Simulation summary

(101) face of α-cristobalite (SiO₂) bearing 4.9 single silanol groups per square nanometer, reaction O-H* + MoOCl4 → O-MoOCl3* + HCl, 1.63 nm² slab cell, gas phase at 10 Pa; transition-state theory on r2SCAN+rVV10 (remark: this method missed its lab check on sticking probabilities; a lower path may exist); Arrhenius activation energy of the reaction from the adsorbed state (250 °C): 0.64 eV; log10 of the prefactor of the reaction from the adsorbed state in s⁻¹ (250 °C): 12.9; log10 of the rate constant of the reaction from the adsorbed state in s⁻¹ (250 °C): 6.7; log10 of the reverse rate constant in s⁻¹ (250 °C): 7.9; log10 of the reaction probability per collision (250 °C): -2.7